{"formula": "PtAgAu4", "sg": "Cmcm", "case": "(001) surface, slab: large", "xc": "the study of adsorption in HSE06+D4 (starting from r2SCAN+rVV10's structures)", "E_ads of OH (HSE06+D4) [eV]": 1.20, "E_ads of OOH (HSE06+D4) [eV]": 4.71, "E_ads(OH) − E_ads(OOH) (HSE06+D4) [eV]": -3.50}
{"formula": "orthorhombic Bi₂WO₆ (101) surface", "sg": "P2₁2₁2₁, orthorhombic", "case": "slab: large", "xc": "the study of adsorption in HSE06+D4 (starting from r2SCAN's structures)", "E_ads of OH (HSE06+D4) [eV]": 1.40}